Calculated properties

crystal	symmetry	system	theory	remark	result
Ta3Cr8Ga	P3m1	molybdenum substitutional on chromium (site 2 of 4), site fraction 1/24	revTPSS	-	density of states N(E) averaged over approximately EF ± 0.4 eV 0.816 states/eV per atom
WB2	R-3m	-	rMS-RPBEl	-	density of states N(E) averaged over approximately EF ± 0.4 eV 0.153 states/eV per atom
K2VBr6	Fm-3m	neutral potassium vacancy defect, 36-atom host supercell	DFT (r2SCAN)	doubtful	density of states N(E) averaged over approximately EF ± 0.4 eV 0.429 states/eV per atom
BaAu3Si	C2/m	lanthanum substitutional on barium, site fraction 1/6	SOGGA	-	density of states N(E) averaged over approximately EF ± 0.4 eV 0.440 states/eV per atom
ZrCu6Ga6	C2/m	-	DFT (LDA)	-	density of states N(E) averaged over approximately EF ± 0.4 eV 0.261 states/eV per atom
Y8SiBi3Te4	R-3m	neutral tellurium vacancy defect (site 2 of 2), 32-atom host supercell	DFT (PBEsol)	-	density of states N(E) averaged over approximately EF ± 0.4 eV 0.390 states/eV per atom
Ni7GaP2	I4/mmm	neutral phosphorus vacancy defect, 50-atom host supercell	DFT (r2SCAN)	-	density of states N(E) averaged over approximately EF ± 0.4 eV 0.550 states/eV per atom
Ca2Pd3Sb4	I4/mmm	-	OFR2	-	density of states N(E) averaged over approximately EF ± 0.4 eV 0.407 states/eV per atom
LaCu4Ga6	P-6m2	lead substitutional on gallium (12-fold site), site fraction 1/18	r2SCAN+SOC	-	density of states N(E) averaged over approximately EF ± 0.4 eV 0.313 states/eV per atom
LaCo2SiP	I4mm	selenium substitutional on phosphorus, site fraction 1/5	AM05	-	density of states N(E) averaged over approximately EF ± 0.4 eV 0.738 states/eV per atom; spin polarization ratio near the Fermi energy 5.70 %; total spin moment per cell 5.773 μB; largest local spin magnetic moment μ_spin 0.628 μB
L12 TaIr3	-	bismuth substitutional on tantalum, site fraction 1/8	DFT (PBEsol)	-	density of states N(E) averaged over approximately EF ± 0.4 eV 0.454 states/eV per atom
U2RhSi3	P6/mmm	-	DFT (r2SCAN)	-	density of states N(E) averaged over approximately EF ± 0.4 eV 0.942 states/eV per atom; spin polarization ratio near the Fermi energy 58.60 %; largest local spin magnetic moment μ_spin 2.235 μB
Pt6Ni5Al	C2/m	-	DFT (r2SCAN)	-	density of states N(E) averaged over approximately EF ± 0.4 eV 0.875 states/eV per atom; spin polarization ratio near the Fermi energy -57.49 %; largest local spin magnetic moment μ_spin 0.976 μB
MoRu3	Cmcm	-	HISS	-	density of states N(E) averaged over approximately EF ± 0.4 eV 0.780 states/eV per atom
Sr2IrNiO6	I4/m	lanthanum substitutional on strontium, site fraction 1/8	DFT (PBEsol)	doubtful: the moment doesn't fit the electron count, so bands are partly filled on this k-mesh	density of states N(E) averaged over approximately EF ± 0.4 eV 0.490 states/eV per atom; spin polarization ratio near the Fermi energy -22.78 %; total spin moment per cell 18.69 μB; largest local spin magnetic moment μ_spin 1.656 μB
Cu2GeTe3	Cc	-	DFT (PBEsol)	-	density of states N(E) averaged over approximately EF ± 0.4 eV 0.257 states/eV per atom
Nb3V8Mo	P3m1	tantalum substitutional on niobium (next to 4 Nb and 12 V), site fraction 1/9	r2SCAN+D3(BJ)-ATM	-	density of states N(E) averaged over approximately EF ± 0.4 eV 0.811 states/eV per atom
BaAlP2O8	P-3m1	-	TASK	-	density of states N(E) averaged over approximately EF ± 0.4 eV 0.506 states/eV per atom
Mg2GaGe	P2_1/m	-	DFT (r2SCAN)	-	density of states N(E) averaged over approximately EF ± 0.4 eV 0.206 states/eV per atom
VS2	P6_3mc	-	r2SCAN+rVV10	-	density of states N(E) averaged over approximately EF ± 0.4 eV 0.599 states/eV per atom
Hf6ZrC3N4	C2/m	neutral carbon self-interstitial, 42-atom host supercell	hybrid DFT (HSE06)	-	density of states N(E) averaged over approximately EF ± 0.4 eV 0.205 states/eV per atom
Sc3C2Sb	P6_3/mmc	neutral antimony vacancy defect, 36-atom host supercell	HISS	doubtful: the average over energy may be far from the value at the Fermi level itself, and can even change the other way	density of states N(E) averaged over approximately EF ± 0.4 eV 0.393 states/eV per atom
Sc3In5	Cmmm	-	DFT (PBEsol)	-	density of states N(E) averaged over approximately EF ± 0.4 eV 0.631 states/eV per atom
Fe5Co2Ni	I4/mmm	neutral nickel antisite on the iron site (next to 8 Fe), 32-atom host supercell	DFT (r2SCAN)	-	density of states N(E) averaged over approximately EF ± 0.4 eV 0.700 states/eV per atom; spin polarization ratio near the Fermi energy -60.52 %; total spin moment per cell 72.68 μB; largest local spin magnetic moment μ_spin 2.963 μB
YRh2Sn	P4/mmm	neutral yttrium antisite on the tin site, 32-atom host supercell	DFT (PBEsol)	-	density of states N(E) averaged over approximately EF ± 0.4 eV 0.491 states/eV per atom
ScPt2Zn2Ga2	R-3m	neutral gallium antisite on the platinum site, 28-atom host supercell	r2SCAN+D3(BJ)-ATM+SOC	-	density of states N(E) averaged over approximately EF ± 0.4 eV 0.362 states/eV per atom
Mg4In3Ga2	C2/m	neutral In vacancy (next to 3 Ga, 2 In and 7 Mg), 36-atom cell	hybrid DFT (HSE06)	-	density of states N(E) averaged over approximately EF ± 0.4 eV 0.343 states/eV per atom
ZrTaSn2Se8	P2/m	-	HISS	-	density of states N(E) averaged over approximately EF ± 0.4 eV 0.154 states/eV per atom
IrPdGe2	Pmn2_1	neutral boron interstitial defect, 32-atom host supercell	rev-vdW-DF2	-	density of states N(E) averaged over approximately EF ± 0.4 eV 0.307 states/eV per atom
KTlTe5	Cm	lead substitutional on thallium, site fraction 1/4	DFT (PBEsol)	-	density of states N(E) averaged over approximately EF ± 0.4 eV 0.234 states/eV per atom
Pd5CuSe8	I-4m2	neutral carbon interstitial defect, 28-atom host supercell	DFT (r2SCAN)	-	density of states N(E) averaged over approximately EF ± 0.4 eV 0.448 states/eV per atom
TiMn2Ge	Fm-3m	tantalum substitutional on titanium, site fraction 1/8	DFT (r2SCAN)	doubtful	density of states N(E) averaged over approximately EF ± 0.4 eV 0.554 states/eV per atom; spin polarization ratio near the Fermi energy -11.96 %; total spin moment per cell 38.62 μB; largest local spin magnetic moment μ_spin 3.222 μB